Simulation summary

* Sn2PdRh3 in Cmmm: r2SCAN imaginary dielectric function ε_2 (interband only) at 3 eV 12, imaginary dielectric function ε_2 (interband only) at 5 eV 9.3
* BaPtBi3 in Pmn21: r2SCAN+rVV10 imaginary dielectric function ε_2 (interband only) at 0.5 eV 64, imaginary dielectric function ε_2 (interband only) at 0.75 eV 37, imaginary dielectric function ε_2 (interband only) at 1 eV 29, imaginary dielectric function ε_2 (interband only) at 1.25 eV 25, imaginary dielectric function ε_2 (interband only) at 1.5 eV 24, imaginary dielectric function ε_2 (interband only) at 2 eV 18
* Sc2YLa in Fm-3m: r2SCAN imaginary dielectric function ε_2 (interband only) at 0.5 eV 43, imaginary dielectric function ε_2 (interband only) at 0.75 eV 44, imaginary dielectric function ε_2 (interband only) at 1 eV 43, imaginary dielectric function ε_2 (interband only) at 1.25 eV 30, imaginary dielectric function ε_2 (interband only) at 1.5 eV 15, imaginary dielectric function ε_2 (interband only) at 2 eV 12
* ZnPt2Hf in Pmmn: r2SCAN imaginary dielectric function ε_2 (interband only) at 0.5 eV 24, imaginary dielectric function ε_2 (interband only) at 0.75 eV 22, imaginary dielectric function ε_2 (interband only) at 1 eV 27, imaginary dielectric function ε_2 (interband only) at 1.25 eV 29, imaginary dielectric function ε_2 (interband only) at 1.5 eV 24, imaginary dielectric function ε_2 (interband only) at 2 eV 19
* BiMg5Y6 in Immm: r2SCAN imaginary dielectric function ε_2 (interband only) at 3 eV 11, imaginary dielectric function ε_2 (interband only) at 5 eV 5.1
* Ti2CTe2 in P-3m1: r2SCAN+rVV10 imaginary dielectric function ε_2 (interband only) at 0.5 eV 24, imaginary dielectric function ε_2 (interband only) at 0.75 eV 28, imaginary dielectric function ε_2 (interband only) at 1 eV 44, imaginary dielectric function ε_2 (interband only) at 1.25 eV 31, imaginary dielectric function ε_2 (interband only) at 1.5 eV 6.9, imaginary dielectric function ε_2 (interband only) at 2 eV 13
* BiLaSe in P4/nmm: r2SCAN+rVV10 imaginary dielectric function ε_2 (interband only) at 3 eV 11, imaginary dielectric function ε_2 (interband only) at 5 eV 8.8
* Fe3MnZr2 in R-3m: r2SCAN imaginary dielectric function ε_2 (interband only) at 3 eV 15, imaginary dielectric function ε_2 (interband only) at 5 eV 10
* GaZn3 in P2_1/m: r2SCAN imaginary dielectric function ε_2 (interband only) at 0.5 eV 52, imaginary dielectric function ε_2 (interband only) at 0.75 eV 40, imaginary dielectric function ε_2 (interband only) at 1 eV 26, imaginary dielectric function ε_2 (interband only) at 1.25 eV 24, imaginary dielectric function ε_2 (interband only) at 1.5 eV 29, imaginary dielectric function ε_2 (interband only) at 2 eV 37
* ZnCuRuLa2 in P2_1/m: r2SCAN imaginary dielectric function ε_2 (interband only) at 3 eV 14, imaginary dielectric function ε_2 (interband only) at 5 eV 7.5
* Tl3Ho5 in I4/mcm: r2SCAN imaginary dielectric function ε_2 (interband only) at 3 eV 9.2, imaginary dielectric function ε_2 (interband only) at 5 eV 9.0
* InPdBa in C2/m: r2SCAN imaginary dielectric function ε_2 (interband only) at 0.5 eV 40, imaginary dielectric function ε_2 (interband only) at 0.75 eV 35, imaginary dielectric function ε_2 (interband only) at 1 eV 32, imaginary dielectric function ε_2 (interband only) at 1.25 eV 26, imaginary dielectric function ε_2 (interband only) at 1.5 eV 20, imaginary dielectric function ε_2 (interband only) at 2 eV 11
* Al3CuPd4 in P4/mmm: r2SCAN imaginary dielectric function ε_2 (interband only) at 0.5 eV 35, imaginary dielectric function ε_2 (interband only) at 0.75 eV 24, imaginary dielectric function ε_2 (interband only) at 1 eV 16, imaginary dielectric function ε_2 (interband only) at 1.25 eV 11, imaginary dielectric function ε_2 (interband only) at 1.5 eV 16, imaginary dielectric function ε_2 (interband only) at 2 eV 7.8
* Rh3PdTe6 in R3: r2SCAN imaginary dielectric function ε_2 (interband only) at 3 eV 16, imaginary dielectric function ε_2 (interband only) at 5 eV 4.8
* Au3RhLa2Ge4 in P-4m2: r2SCAN imaginary dielectric function ε_2 (interband only) at 0.5 eV 64, imaginary dielectric function ε_2 (interband only) at 0.75 eV 38, imaginary dielectric function ε_2 (interband only) at 1 eV 23, imaginary dielectric function ε_2 (interband only) at 1.25 eV 19, imaginary dielectric function ε_2 (interband only) at 1.5 eV 21, imaginary dielectric function ε_2 (interband only) at 2 eV 16
* In3Pt2Sr in Cmcm: r2SCAN imaginary dielectric function ε_2 (interband only) at 3 eV 11, imaginary dielectric function ε_2 (interband only) at 5 eV 6.0
* Bi2PtPd9 in P4/mmm: r2SCAN imaginary dielectric function ε_2 (interband only) at 0.5 eV 117, imaginary dielectric function ε_2 (interband only) at 0.75 eV 73, imaginary dielectric function ε_2 (interband only) at 1 eV 63, imaginary dielectric function ε_2 (interband only) at 1.25 eV 50, imaginary dielectric function ε_2 (interband only) at 1.5 eV 35, imaginary dielectric function ε_2 (interband only) at 2 eV 28
* Bi2Rh3As in Cmc2_1: r2SCAN imaginary dielectric function ε_2 (interband only) at 3 eV 17, imaginary dielectric function ε_2 (interband only) at 5 eV 9.3
* Al5Pd4Ti in P4/mmm: r2SCAN imaginary dielectric function ε_2 (interband only) at 0.5 eV 95, imaginary dielectric function ε_2 (interband only) at 0.75 eV 55, imaginary dielectric function ε_2 (interband only) at 1 eV 28, imaginary dielectric function ε_2 (interband only) at 1.25 eV 19, imaginary dielectric function ε_2 (interband only) at 1.5 eV 17, imaginary dielectric function ε_2 (interband only) at 2 eV 12
* Ni2H in P-3m1: r2SCAN imaginary dielectric function ε_2 (interband only) at 0.5 eV 97, imaginary dielectric function ε_2 (interband only) at 0.75 eV 59, imaginary dielectric function ε_2 (interband only) at 1 eV 37, imaginary dielectric function ε_2 (interband only) at 1.25 eV 28, imaginary dielectric function ε_2 (interband only) at 1.5 eV 22, imaginary dielectric function ε_2 (interband only) at 2 eV 19
* Ga2Zn2ScTh in P-3m1: r2SCAN imaginary dielectric function ε_2 (interband only) at 0.5 eV 24, imaginary dielectric function ε_2 (interband only) at 0.75 eV 39, imaginary dielectric function ε_2 (interband only) at 1 eV 35, imaginary dielectric function ε_2 (interband only) at 1.25 eV 32, imaginary dielectric function ε_2 (interband only) at 1.5 eV 24, imaginary dielectric function ε_2 (interband only) at 2 eV 23
* MoPbRbO5 in C2/c: r2SCAN imaginary dielectric function ε_2 (interband only) at 3 eV 1.3, imaginary dielectric function ε_2 (interband only) at 5 eV 3.3
* AlGa4Zn3Sr2 in P-4m2: r2SCAN imaginary dielectric function ε_2 (interband only) at 3 eV 18, imaginary dielectric function ε_2 (interband only) at 5 eV 5.0
* AlPt5Fe4 in P4/mmm: r2SCAN imaginary dielectric function ε_2 (interband only) at 0.5 eV 38, imaginary dielectric function ε_2 (interband only) at 0.75 eV 24, imaginary dielectric function ε_2 (interband only) at 1 eV 24, imaginary dielectric function ε_2 (interband only) at 1.25 eV 22, imaginary dielectric function ε_2 (interband only) at 1.5 eV 24, imaginary dielectric function ε_2 (interband only) at 2 eV 25
* ordered Ag3In0.2Ga0.8 in P4/mmm: r2SCAN imaginary dielectric function ε_2 (interband only) at 0.5 eV 47, imaginary dielectric function ε_2 (interband only) at 0.75 eV 26, imaginary dielectric function ε_2 (interband only) at 1 eV 34, imaginary dielectric function ε_2 (interband only) at 1.25 eV 25, imaginary dielectric function ε_2 (interband only) at 1.5 eV 12, imaginary dielectric function ε_2 (interband only) at 2 eV 4.6
* AgPdYLa in F-43m: r2SCAN imaginary dielectric function ε_2 (interband only) at 3 eV 8.7, imaginary dielectric function ε_2 (interband only) at 5 eV 7.1
* RhFe3 in Fm-3m: r2SCAN imaginary dielectric function ε_2 (interband only) at 0.5 eV 43, imaginary dielectric function ε_2 (interband only) at 0.75 eV 57, imaginary dielectric function ε_2 (interband only) at 1 eV 38, imaginary dielectric function ε_2 (interband only) at 1.25 eV 36, imaginary dielectric function ε_2 (interband only) at 1.5 eV 29, imaginary dielectric function ε_2 (interband only) at 2 eV 25
* Zn5Pd2Sr5 in C2/m: r2SCAN imaginary dielectric function ε_2 (interband only) at 3 eV 5.5, imaginary dielectric function ε_2 (interband only) at 5 eV 2.9
* Pd2YP2 in I4/mmm: r2SCAN imaginary dielectric function ε_2 (interband only) at 0.5 eV 11, imaginary dielectric function ε_2 (interband only) at 0.75 eV 12, imaginary dielectric function ε_2 (interband only) at 1 eV 30, imaginary dielectric function ε_2 (interband only) at 1.25 eV 23, imaginary dielectric function ε_2 (interband only) at 1.5 eV 17, imaginary dielectric function ε_2 (interband only) at 2 eV 11
* Ni2FeTi in P4/mmm: r2SCAN imaginary dielectric function ε_2 (interband only) at 0.5 eV 24, imaginary dielectric function ε_2 (interband only) at 0.75 eV 31, imaginary dielectric function ε_2 (interband only) at 1 eV 28, imaginary dielectric function ε_2 (interband only) at 1.25 eV 32, imaginary dielectric function ε_2 (interband only) at 1.5 eV 41, imaginary dielectric function ε_2 (interband only) at 2 eV 43
* BaNi2Sn2 in C2/m: r2SCAN imaginary dielectric function ε_2 (interband only) at 0.5 eV 37, imaginary dielectric function ε_2 (interband only) at 0.75 eV 33, imaginary dielectric function ε_2 (interband only) at 1 eV 33, imaginary dielectric function ε_2 (interband only) at 1.25 eV 23, imaginary dielectric function ε_2 (interband only) at 1.5 eV 19, imaginary dielectric function ε_2 (interband only) at 2 eV 9.7
* Hf3NiAl3Si2 in P-62m: r2SCAN imaginary dielectric function ε_2 (interband only) at 0.5 eV 63, imaginary dielectric function ε_2 (interband only) at 0.75 eV 36, imaginary dielectric function ε_2 (interband only) at 1 eV 32, imaginary dielectric function ε_2 (interband only) at 1.25 eV 30, imaginary dielectric function ε_2 (interband only) at 1.5 eV 24, imaginary dielectric function ε_2 (interband only) at 2 eV 23